compound & symmetry & system & functional & remark & result \\
\hline
trigonal Na$_{3}$InCl$_{6}$ & P$\bar{3}$1c, No. 163 & $\mathrm{S_{Cl}}$ defect, substituted fraction x = 1/24 & DFT-PBEsol & - & net spin moment of the cell 1 μB; largest spin moment on one atom 0.659 μB \\
LuHCl & - & O substituting for H in a sheet, 1 in 8 & DFT-PBEsol & doubtful: the moment doesn't fit the electron count, so bands are partly filled on this k-mesh & net spin moment of the cell 0.555 μB; largest spin moment on one atom 0.028 μB \\
orthorhombic copper zinc silicon selenide & - & $\mathrm{Nb_{Si}}$ defect, substituted fraction x = 1/4 & DFT-r2SCAN & - & net spin moment of the cell 1 μB; largest spin moment on one atom 0.729 μB \\
SrRu$_{2}$O$_{6}$ & P$\bar{3}$1m, No. 162 & $\mathrm{F_{O}}$ defect, substituted fraction x = 1/18 & r2SCAN+D3(BJ) & - & net spin moment of the cell 5 μB; largest spin moment on one atom 1.594 μB \\
Ca3V2O8 & C2/m & K substituting for Ca (site 1 of 2), 8.33% K & DFT-PBEsol & doubtful & net spin moment of the cell 0.225 μB; largest spin moment on one atom 0.022 μB \\
Zn$_{2}$Cr$_{3}$AlSe$_{8}$ & R$\bar{3}$m, No. 166 & $\mathrm{Cu_{i}}$[0] defect, 28-atom simulation cell & DFT-r2SCAN & - & net spin moment of the cell 18.93 μB; largest spin moment on one atom 3.169 μB \\
K3PdH5 & P4/mbm & neutral H vacancy (1-fold site), 36-atom cell & DFT-r2SCAN & - & net spin moment of the cell 1 μB; largest spin moment on one atom 0.179 μB \\
Sr$_{2}$NbN$_{3}$ & C2/c, No. 15 & $\mathrm{Si_{N}}$ defect (site 3 of 4), substituted fraction x = 1/12 & DFT-PBEsol & - & net spin moment of the cell 1 μB; largest spin moment on one atom 0.242 μB \\
ordered Mg$_{0.875}$Zn$_{0.125}$O & P4/mmm, No. 123 & $\mathrm{V_{Mg}}$[0] defect (site 4 of 4), 32-atom simulation cell & OFR2 & - & net spin moment of the cell 1.998 μB; largest spin moment on one atom 0.173 μB \\
KLiBr2 & Cmcm & neutral Li vacancy, 32-atom cell & DFT-r2SCAN & doubtful: the moment doesn't fit the electron count, so bands are partly filled on this k-mesh & net spin moment of the cell 0.840 μB; largest spin moment on one atom 0.129 μB \\
Cs$_{3}$MnI$_{5}$ & I4/mcm, No. 140 & $\mathrm{Na_{Cs}}$ defect (10-fold site), substituted fraction x = 1/12 & DFT-r2SCAN & - & net spin moment of the cell 20 μB; largest spin moment on one atom 4.525 μB \\
ordered chalcopyrite zinc tin phosphide & - & $\mathrm{Ti_{Zn}}$ defect, substituted fraction x = 1/8 & DFT-r2SCAN & - & net spin moment of the cell 2 μB; largest spin moment on one atom 1.247 μB \\
AlBN$_{2}$ & P$\bar{4}$m2, No. 115 & $\mathrm{V_{N}}$[0] defect (next to 2 Al and 2 B), 32-atom simulation cell & DFT-PBEsol & doubtful & net spin moment of the cell 0.499 μB; largest spin moment on one atom 0.084 μB \\
LaCuO$_{3}$ & P2$_{1}$/c, No. 14 & $\mathrm{V_{Cu}}$[0] defect, 40-atom simulation cell & DFT-r2SCAN & - & net spin moment of the cell 3 μB; largest spin moment on one atom 0.789 μB \\
FrNiBr$_{3}$ & P6$_{3}$/mmc, No. 194 & $\mathrm{Ni_{Br}}$[0] defect, 30-atom simulation cell & DFT-r2SCAN & - & net spin moment of the cell 11 μB; largest spin moment on one atom 1.543 μB \\
calcium oxide (CaO) & - & $\mathrm{Au_{Ca}}$ defect, substituted fraction x = 1/16 & PBEsol+SOC & - & net spin moment of the cell 0.965 μB; largest spin moment on one atom 0.386 μB; largest orbital moment on one atom, in size 0.178 μB \\
Bi$_{2}$Ge$_{3}$O$_{9}$ & P6$_{3}$/m, No. 176 & $\mathrm{Ni_{Ge}}$ defect, substituted fraction x = 1/6 & DSH & - & net spin moment of the cell 4 μB; largest spin moment on one atom 2.324 μB \\
LaSe2 & Pma2 & Sb substituting for Se (site 4 of 4), 1 in 16 & r2SCAN+rVV10 & doubtful & net spin moment of the cell 0.333 μB; largest spin moment on one atom 0.046 μB \\
beta-gallium nitride & - & $\mathrm{N_{i}}$[0] defect, 32-atom simulation cell & PBEsol+D3(BJ) & - & net spin moment of the cell 1.049 μB; largest spin moment on one atom 0.399 μB \\
Pt$_{7}$Cu$_{2}$ & P$\bar{3}$1m, No. 162 & $\mathrm{Ni_{Cu}}$ defect, substituted fraction x = 1/6 & r2SCAN+rVV10 & doubtful & net spin moment of the cell 2.116 μB \\
fergusonite lanthanum niobate & - & $\mathrm{Ni_{Nb}}$ defect, substituted fraction x = 1/4 & r2SCAN+rVV10 & - & net spin moment of the cell 5 μB; largest spin moment on one atom 2.187 μB \\
Li$_{2}$PbGeCl$_{6}$ & R3, No. 146 & $\mathrm{Ni_{Li}}$ defect (site 1 of 2), substituted fraction x = 1/6 & LDA+U & - & net spin moment of the cell 1 μB; largest spin moment on one atom 1.014 μB \\
rubidium hexafluorobismuthate (RbBiF$_{6}$) & R$\bar{3}$, No. 148 & $\mathrm{V_{F}}$[0] defect, 24-atom simulation cell & r2SCAN+D3(BJ) & - & net spin moment of the cell 1 μB; largest spin moment on one atom 0.168 μB \\
CrPtPd$_{6}$ & P4/mmm, No. 123 & $\mathrm{Ag_{Pt}}$ defect, substituted fraction x = 1/4 & mBEEF & doubtful & net spin moment of the cell 8.362 μB \\